First-principles data

r2SCAN+rVV10 predicts that Au2SnSe3 (space group Cc) has a mass density of 7.96 g/cm³, a signed distance to the hull of all other phases (positive above) of 122 meV per atom and a cohesion energy of 3.33 eV per atom. r²SCAN gives the (1 1 4) face of Ce-Ga-Al compound CeGa₂Al₂ (space group I4/mmm) an E_vac − EF of 3.66 eV. r²SCAN predicts that the (100) surface of Zr6RuO (space group P-1) has an E_vac − EF of 3.22 eV. r2SCAN+rVV10 gives Zn2SiSe4 (space group I-4) a B0 of 50 GPa. HSE06 gives Sr₁₆Ge₁₅NbO₄₈ (space group Fm-3m) a mass density of 6.22 g/cm³ and a signed distance to the hull of all other phases (positive above) of 117 meV per atom. r²SCAN predicts that AgCu2AsTe4 (space group I-42m) has a B0 of 52 GPa. G0W0@r2SCAN, before the exciton gives HoSeBr (space group Pmmn) (remark: 4f levels left out) a calculated QP gap Eg (G₀W₀, no e–h interaction) of 4.07 eV. r²SCAN predicts that the (1 1 3) face of CuZrSiP (space group P4/nmm) has an E_vac − EF of 4.53 eV. As measured, VNaO3 (C2/c) has a formation enthalpy of -1147.7 kJ/mol (298 K). HSE06 gives alpha-VNaO₃ an E_form of -2.38 eV per atom. r²SCAN gives Mg₅SeS₄ (space group I4/mmm) a vertical energy gap from the conduction band edge to the next band up of 0.59 eV, a minimum splitting between the top two valence bands near the VBM of 0.00 eV, a hole effective mass in the lightest direction of 0.96 m_e, a highest hole effective mass in any crystal direction of 1.26 m_e, a splitting between the spin-up and spin-down valence band maxima of 0.00 eV and an energy separation to the next band at the valence band maximum of 0.00 eV. r2SCANh predicts that EuMoO4 (space group I41/a) has a calculated smallest valence-to-conduction band separation at the same k-point of 0.68 eV, a calculated fundamental gap including spin–orbit effects of 0.62 eV, a mass density of 6.10 g/cm³ and a signed distance to the hull of all other phases (positive above) of -93 meV per atom. r²SCAN gives La2Th2Ir6O19 (space group C2) an E_form of -2.01 eV per atom. Measurements on BaCu2SnSe4 (Ama2) find a band gap of 1.8 eV. HSE06 gives the barium copper tin selenide BaCu₂SnSe₄ (space group Ama2) a calculated smallest valence-to-conduction band separation at the same k-point of 1.53 eV. HSE06 with spin-orbit coupling gives tetragonal zircon BiVO4 (space group I41/amd) an Eg,dir − Eg (HSE06+SOC) of 0.00 eV and a spin–orbit lowering of the HSE06 gap Eg of 0.27 eV. r2SCAN+rVV10 predicts that ZrBi₂₄Sb₇S₄₈ (space group P1) has a B0 of 37 GPa. r2SCAN+U predicts that the (100) surface of ZrV2O7 (space group Pa-3) (on: anion) has a H adsorption energy at an anion site of -0.34 eV. PBEsol gives the Y-Cr-Au compound Y₁₅CrAu₁₆ (space group Fm-3m) a calculated band gap of 0.00 eV. r2SCAN, against HSE06's band edges gives cerium replacing tantalum (Ce_Ta) in Ta₆BaK₄Si₄O₂₆ (space group Amm2) a donor level below the CBM of 3.88 eV, an acceptor transition level relative to the valence band maximum of 0.95 eV and a depth ΔE of the deepest defect level from the closer of Ec and Ev of 0.95 eV. r²SCAN gives the palladium copper silicide Pd₄Cu₃Si (space group Fmmm) (non-spin-polarized) a volume of 13.2 Å^3/atom. r²SCAN predicts that the hafnium boride Hf₃B₂ (space group P4/mbm) has a shear modulus of 99 GPa and an E-modulus of 247 GPa. r²SCAN gives the Cu-Au-Zn compound Cu₄Au₃Zn (space group P4/mmm) an E_form of -0.08 eV per atom. Experimentally, SiO2 (C2/c) has a shear modulus of 61.6 GPa (coesite, 298 K, Voigt-Reuss-Hill average) and a Young's modulus of 157.06 GPa (coesite, 298 K, isotropic aggregate average from single-crystal elastic constants). r²SCAN predicts that coesite (SiO₂) has a shear modulus of 62 GPa and an E-modulus of 156 GPa. r2SCAN+U predicts that Ni2Fe3Nb(PO4)6 (space group R3) has a B0 of 140 GPa. r²SCAN gives Ga4AlN5 (space group I-4m2) a B0 of 199 GPa.